Relaxed structures from a DFT study of the step O-H* + MoO2Cl2 → O-MoO2Cl* + HCl on hydroxylated hexagonal La2O3(0001), with 10.0 OH per nm²

They can include metastable forms, forms that only their symmetry keeps from distorting, and reference structures, such as a clean host or a free molecule. Many lattices were held, and may come from another functional. Learned potentials proposed many of the starting structures, and made any amorphous part.

A slab (1 Cl, 11 H, 36 La, 1 Mo and 62 O atoms), relaxed in r2SCAN+rVV10 with the first 45 atoms held:
111
Lattice="11.7859 0 0 -5.893 10.2069 0 0 0 24" pbc="T T F"
O 1.963 1.134 4.75
O 5.892 1.134 4.75
O 9.82 1.134 4.75
O -0.001 4.536 4.75
O 3.927 4.536 4.75
O 7.856 4.536 4.75
O -1.966 7.938 4.75
O 1.963 7.938 4.75
O 5.892 7.938 4.75
La -0.001 2.267 5.353
La 3.928 2.267 5.353
La 7.856 2.267 5.353
La -1.965 5.67 5.353
La 1.963 5.67 5.353
La 5.892 5.67 5.353
La -3.93 9.072 5.353
La -0.001 9.072 5.353
La 3.928 9.072 5.353
O 3.926 0 6.856
O 7.855 0 6.856
O 11.784 0 6.856
O 1.962 3.402 6.856
O 5.891 3.402 6.856
O 9.82 3.402 6.856
O -0.002 6.805 6.856
O 3.926 6.805 6.856
O 7.855 6.805 6.856
La 1.96 1.131 8.335
La 5.888 1.131 8.335
La 9.817 1.131 8.335
La -0.005 4.533 8.335
La 3.924 4.533 8.335
La 7.853 4.533 8.335
La -1.969 7.936 8.335
La 1.96 7.936 8.335
La 5.888 7.936 8.335
O -0.004 2.265 8.991
O 3.924 2.265 8.991
O 7.853 2.265 8.991
O -1.968 5.668 8.991
O 1.96 5.668 8.991
O 5.889 5.668 8.991
O -3.933 9.07 8.991
O -0.004 9.07 8.991
O 3.924 9.07 8.991
O 5.889 7.913 10.702
O 5.909 1.062 10.76
O 1.884 1.186 10.797
O 9.889 1.175 10.783
O 3.997 4.562 10.819
O 7.815 4.568 10.862
O -1.941 7.906 10.864
O 1.881 7.89 10.899
O -0.018 4.537 11.032
La 3.924 2.216 11.437
La 7.888 2.221 11.447
La 5.89 5.761 11.448
La -0.032 9.094 11.409
La 2.045 5.62 11.476
La -2.045 5.661 11.515
La -3.997 9.116 11.492
La 3.96 9.096 11.481
La -0.011 2.22 11.601
O 5.789 9.804 12.907
O 5.923 2.759 12.973
O 3.987 7.167 13.03
O 3.629 0.255 13.146
O 9.296 3.191 13.138
O 2.574 3.272 13.085
O -4.007 7.276 13.061
O 8.186 0.195 13.188
H 5.901 3.63 13.444
O 1.61 5.858 13.816
O -0.055 8.758 13.775
O -1.715 5.875 13.9
O 5.918 5.218 13.955
O 0.058 2.268 14.204
La 5.885 7.787 14.385
La 5.948 0.843 14.58
La 9.725 1.388 14.619
La 2.224 1.492 14.63
La 8.093 4.698 14.641
La 3.696 4.78 14.575
La 1.974 7.991 14.555
La -2.083 8.044 14.702
La -0.015 4.609 14.902
O 7.496 2.475 15.526
O 4.386 2.575 15.467
O -4.452 9.486 15.607
O 3.864 6.86 15.892
O 7.851 6.722 15.963
O -0.004 6.96 15.98
O 4.885 9.565 16
O -1.902 3.663 16.128
O 1.981 3.881 16.099
O 2.036 9.928 16.054
O -1.529 9.994 16.101
H 4.258 2.477 16.418
H 7.717 2.38 16.459
H 4.05 9.523 16.497
H 1.93 3.377 16.92
H 3.906 6.907 16.853
H 7.745 6.976 16.887
H 0.025 7.137 16.926
H -1.841 3.352 17.038
H 1.876 10.03 16.998
H -1.855 10.18 16.985
Mo -5.242 10.086 17.136
O 1.65 1.309 17.266
Cl 10.573 1.084 18.218
O -4.826 8.935 18.315

A slab (1 Cl, 11 H, 36 La, 1 Mo and 62 O atoms), relaxed in rev-vdW-DF2 with the first 45 atoms held:
111
Lattice="11.7859 0 0 -5.893 10.2069 0 0 0 24" pbc="T T F"
O 1.963 1.134 4.75
O 5.892 1.134 4.75
O 9.82 1.134 4.75
O -0.001 4.536 4.75
O 3.927 4.536 4.75
O 7.856 4.536 4.75
O -1.966 7.938 4.75
O 1.963 7.938 4.75
O 5.892 7.938 4.75
La -0.001 2.267 5.353
La 3.928 2.267 5.353
La 7.856 2.267 5.353
La -1.965 5.67 5.353
La 1.963 5.67 5.353
La 5.892 5.67 5.353
La -3.93 9.072 5.353
La -0.001 9.072 5.353
La 3.928 9.072 5.353
O 3.926 0 6.856
O 7.855 0 6.856
O 11.784 0 6.856
O 1.962 3.402 6.856
O 5.891 3.402 6.856
O 9.82 3.402 6.856
O -0.002 6.805 6.856
O 3.926 6.805 6.856
O 7.855 6.805 6.856
La 1.96 1.131 8.335
La 5.888 1.131 8.335
La 9.817 1.131 8.335
La -0.005 4.533 8.335
La 3.924 4.533 8.335
La 7.853 4.533 8.335
La -1.969 7.936 8.335
La 1.96 7.936 8.335
La 5.888 7.936 8.335
O -0.004 2.265 8.991
O 3.924 2.265 8.991
O 7.853 2.265 8.991
O -1.968 5.668 8.991
O 1.96 5.668 8.991
O 5.889 5.668 8.991
O -3.933 9.07 8.991
O -0.004 9.07 8.991
O 3.924 9.07 8.991
O 5.889 7.92 10.709
O 5.909 1.058 10.762
O 1.886 1.187 10.803
O 9.886 1.176 10.791
O 4 4.561 10.825
O 7.812 4.568 10.862
O -1.944 7.904 10.872
O 1.886 7.887 10.9
O -0.019 4.54 11.036
La 3.927 2.216 11.444
La -0.03 9.088 11.413
La 7.881 2.222 11.452
La 2.046 5.619 11.486
La -2.048 5.658 11.525
La 5.891 5.766 11.459
La -3.996 9.118 11.501
La 3.959 9.097 11.489
La -0.01 2.223 11.603
O 5.787 9.814 12.925
O 5.92 2.74 12.984
O 3.991 7.176 13.046
O 2.592 3.273 13.1
O -4.015 7.284 13.076
O 8.188 0.186 13.199
O 3.622 0.25 13.167
O 9.272 3.196 13.153
H 5.903 3.63 13.447
O 1.613 5.852 13.829
O -0.056 8.75 13.778
O -1.722 5.873 13.915
O 5.921 5.207 13.955
O 0.057 2.293 14.186
La 5.885 7.802 14.408
La 5.943 0.838 14.592
La 9.729 1.386 14.614
La 2.211 1.493 14.64
La 3.698 4.775 14.599
La 1.977 7.991 14.572
La 8.092 4.694 14.674
La -2.088 8.049 14.715
La -0.017 4.621 14.935
O 4.376 2.563 15.496
O 7.494 2.466 15.55
O -4.448 9.492 15.625
O 3.878 6.862 15.911
O 7.851 6.72 15.99
O -0.002 6.962 16.005
O 4.892 9.601 16.034
O 1.974 3.89 16.127
O 2.049 9.915 16.082
O -1.49 9.965 16.138
O -1.888 3.633 16.158
H 7.716 2.364 16.492
H 4.259 2.467 16.459
H 4.041 9.557 16.53
H 3.911 6.912 16.882
H 7.746 6.98 16.924
H 1.933 3.368 16.951
H 0.021 7.155 16.958
H 1.852 10.005 17.031
H -1.847 10.171 17.018
H -1.828 3.323 17.081
Mo -5.222 10.085 17.183
O 1.68 1.316 17.296
Cl 10.62 1.036 18.338
O -4.773 8.909 18.342

A slab (1 Cl, 11 H, 36 La, 1 Mo and 62 O atoms), relaxed in PBEsol with the first 45 atoms held:
111
Lattice="11.7859 0 0 -5.893 10.2069 0 0 0 24" pbc="T T F"
O 1.963 1.134 4.75
O 5.892 1.134 4.75
O 9.82 1.134 4.75
O -0.001 4.536 4.75
O 3.927 4.536 4.75
O 7.856 4.536 4.75
O -1.966 7.938 4.75
O 1.963 7.938 4.75
O 5.892 7.938 4.75
La -0.001 2.267 5.353
La 3.928 2.267 5.353
La 7.856 2.267 5.353
La -1.965 5.67 5.353
La 1.963 5.67 5.353
La 5.892 5.67 5.353
La -3.93 9.072 5.353
La -0.001 9.072 5.353
La 3.928 9.072 5.353
O 3.926 0 6.856
O 7.855 0 6.856
O 11.784 0 6.856
O 1.962 3.402 6.856
O 5.891 3.402 6.856
O 9.82 3.402 6.856
O -0.002 6.805 6.856
O 3.926 6.805 6.856
O 7.855 6.805 6.856
La 1.96 1.131 8.335
La 5.888 1.131 8.335
La 9.817 1.131 8.335
La -0.005 4.533 8.335
La 3.924 4.533 8.335
La 7.853 4.533 8.335
La -1.969 7.936 8.335
La 1.96 7.936 8.335
La 5.888 7.936 8.335
O -0.004 2.265 8.991
O 3.924 2.265 8.991
O 7.853 2.265 8.991
O -1.968 5.668 8.991
O 1.96 5.668 8.991
O 5.889 5.668 8.991
O -3.933 9.07 8.991
O -0.004 9.07 8.991
O 3.924 9.07 8.991
O 5.906 1.056 10.728
O 5.89 7.912 10.672
O 1.888 1.185 10.769
O 9.886 1.178 10.76
O 3.995 4.564 10.79
O 7.81 4.571 10.822
O -1.934 7.901 10.837
O 1.886 7.889 10.869
O -0.017 4.544 10.989
La 3.93 2.213 11.41
La 7.875 2.22 11.419
La 2.051 5.623 11.44
La 5.888 5.764 11.414
La -0.027 9.091 11.37
La -0.009 2.228 11.528
La -2.054 5.658 11.471
La -3.999 9.112 11.461
La 3.97 9.096 11.454
O 5.913 2.736 12.941
O 5.818 9.768 12.855
O 2.596 3.266 13.044
O 3.999 7.184 12.978
O -4.011 7.284 13.015
O 8.193 0.215 13.137
O 3.623 0.263 13.106
O 9.24 3.206 13.1
H 5.903 3.643 13.392
O -0.045 8.775 13.727
O 1.637 5.845 13.774
O -1.723 5.868 13.847
O 5.918 5.186 13.894
O 0.04 2.294 14.086
La 5.89 7.791 14.331
La 5.935 0.842 14.531
La 9.707 1.413 14.542
La 2.186 1.492 14.541
La 3.695 4.753 14.538
La 1.979 7.98 14.496
La 8.095 4.694 14.603
La -2.071 8.038 14.631
La -0.013 4.617 14.841
O 4.339 2.526 15.414
O 7.497 2.455 15.475
O -4.459 9.489 15.571
O 3.867 6.849 15.8
O 7.869 6.733 15.882
O 0.01 6.95 15.883
O 4.867 9.573 15.905
O -1.898 3.66 16.038
O 1.964 3.87 16.014
O 2.15 9.889 16.003
O -1.453 9.925 16.056
H 3.958 9.57 16.318
H 4.191 2.439 16.373
H 7.745 2.37 16.413
H 1.865 3.271 16.785
H 3.907 6.933 16.767
H -4.027 6.992 16.815
H 0.025 7.156 16.833
H -1.798 3.264 16.927
H 1.977 10.034 16.95
H -1.865 10.148 16.907
Mo -5.311 10.136 17.046
O 1.553 1.391 17.144
Cl 10.483 1.153 18.07
O -4.913 9.048 18.293
